Simulation summary

r2SCAN+rVV10 predicts that C₂₃H₃₂N₄ (P1, triclinic) has a calculated bandgap of 2.5 eV. HSE gives Al₄C₆Ti₃ (R3̄m, rhombohedral) a calculated bandgap of 0.0 eV.